DFT results

Ca2YZn4Si4 (space group Immm); DFT (r2SCAN); states at the Fermi level per eV per atom of its element (Ca 3d): 0.37; states at the Fermi level per eV per atom of its element (Y 4d): 0.97; states at the Fermi level per eV per atom of its element (Zn 3d): 0.014; states at the Fermi level per eV per atom of its element (Si 3p): 0.23
La$_{7}$C$_{3}$I$_{10}$ (space group P-1); r2SCAN+rVV10; states at the Fermi level per eV per atom of its element (La 5d): 0.45; states at the Fermi level per eV per atom of its element (La 4f): 0.054; states at the Fermi level per eV per atom of its element (C 2p): 0.006; states at the Fermi level per eV per atom of its element (I 5p): 0.038